Simulation summary

bare α-Al2O3 (0001) substrate, surface Al atom (bonded to 3 O, and to N of the adsorbate; 0.4 Å above the adsorbate-free surface's top heavy atom) beside intact adsorbed SiH2(NMe2)2, surface concentration Γ = 0.73 nm⁻² by HSE06 ΔSCF on r2SCAN+rVV10 geometries (remark: its lab check passed, but had no case like this; partly dissociated, with a bond stretched by over 18%; its calibration, in a metal, may not carry over; a bond of the surface opens) -> core-level Al 2p3/2 binding energy (from the vacuum level of the adsorbate-free surface, calibrated to one measured line) 78.31 eV
AlN(0001) surface with three F atoms per four surface Al atoms, surface Al atom (bonded to 3 N, and to C of the adsorbate; 1.7 Å below the adsorbate-free surface's top heavy atom) beside intact adsorbed InMe3, surface concentration Γ = 1.00 nm⁻² by HSE06 ΔSCF on r2SCAN+rVV10 geometries (remark: its lab check passed, but had no case like this; the slab has an unscreened polarization field; partly dissociated, with a bond stretched by over 18%; the slab's own field lowers the top's lines by roughly 0.55 eV against the substrate's; its calibration, in a metal, may not carry over; at best metastable, as a reacted form is lower; a bond of the surface opens) -> core-level Al 2p3/2 binding energy (from the vacuum level of the adsorbate-free surface, calibrated to one measured line) 79.34 eV